TiNbNi14 (P4/mmm) by r2SCAN with spin–orbit coupling -> m_orb(Ti) for M ∥ c -0.003 Bohr magnetons, m_orb(Nb) for M ∥ c -0.003 Bohr magnetons, μ_orb of Ti (spins ∥ a) -0.003 Bohr magnetons, μ_orb of Nb (spins ∥ a) -0.003 Bohr magnetons